At the rVV10 level, MgNbVO2F8 [Cm] (+3.6% uniaxial strain along [100], other dimensions held) shows a frequency of the lowest Γ-point optical mode (negative values denote imaginary frequencies) of 47.08 cm^-1.
According to DFT-PBEsol, Y3MoRu4 [P4/mmm] has a frequency of the lowest Γ-point optical mode (negative values denote imaginary frequencies) of 57.24 cm^-1, an e-ph resistivity at room temperature (I ∥ ab) of 18.48 μΩ cm, a phonon-limited electrical resistivity ρc at room temperature of 87.38 μΩ cm, an electron-phonon mass enhancement parameter λ of 0.525 and an electronic MFP λe (T = 300 K) of 9.987 nm.